## HfCp(NMe2)3 adsorbed on bare TiN(111), ending in Ti, undissociated, 0.68 molecules/nm²
r2SCAN+rVV10 results
remark: partly dissociated, with a bond stretched by over 18%; may include a change of the slab's magnetic state; the slab's magnetism is unchecked; the slab's magnetism is probably much exaggerated; at best metastable, as a reacted form is lower in r2SCAN+rVV10
largest Δd(Hf-N) on adsorption: 0.150 Å